Computed values

## Hg4SSeTe6Zn4 [P1, No. 1]
PBEsol+D3(BJ) results
remark: doubtful: it includes the strain energy of another functional's geometry
enthalpy of mixing ΔH_mix from the Cm end members Hg2Zn2STe3 and Hg2Zn2SeTe3: -0.316 meV atom⁻¹